DFT results

When Ptᵢ in quartz (SiO₂) (P3₂21) (-1 charge state, S = 1/2, symmetry close to C1) is calculated with PBEsol on HSE06 geometries (remark: this charge is never the stable one), the total spin population on the O atoms is 0.42 electrons, the total spin population on the Pt atoms is 0.51 electrons and the total spin population on the Si atoms is 0.07 electrons.